DFT results

r2SCAN+D4 gives Ga4HfSe6 (space group R-3m) a net moment of 0.0 μB per atom.
DFT (r2SCAN) predicts that TaTiB2 (space group P21/m) has a net moment of 0.0 μB per atom.
r2SCAN+rVV10 predicts that KGeAs (space group P63mc) has a net moment of 0.0 μB per atom.
DFT (PBEsol) gives Ca2TcC2 (space group Pnma) a net moment of 0.0 μB per atom.
r2SCAN+U predicts that Cu3PdO4 (space group Cmmm) (remark: the magnetic order is undecided) has a net moment of 0.0 μB per atom.
DFT (r2SCAN) predicts that Si3H4 (space group P3) has a net moment of 0.0 μB per atom.
DFT (r2SCAN) predicts that ZnNiY2 (space group Fm-3m) has a net moment of 0.0 μB per atom.
r2SCAN+U gives Fe2BeZnSi2O8 (space group R3) a net moment of 0.0 μB per atom.
r2SCAN+U gives Bi2Ti2O7 (bismuth pyrotitanate) (space group P212121) a net moment of 0.0 μB per atom.
DFT (PBEsol) predicts that ZrScSe2 (space group P-6m2) has a net moment of 0.0 μB per atom.
DFT (r2SCAN) gives Zr7MnCo12CuSn7 (space group F-43m) (remark: the magnetic order is undecided) a net moment of 0.0 μB per atom.
r2SCAN+rVV10 gives Cd2AsP (space group P212121) a net moment of 0.0 μB per atom.
r2SCANh gives BiBa2Li (space group Fm-3m) a net moment of 0.0 μB per atom.
rev-vdW-DF2 gives As8F2Cl18 (space group P-1) a net moment of 0.0 μB per atom.
r2SCAN+rVV10 gives BiSbS4 (space group C2/m) a net moment of 0.0 μB per atom.
hybrid DFT (HSE06) gives SrCaMn2Bi2H2 (space group Pmma) a net moment of 0.0 μB per atom.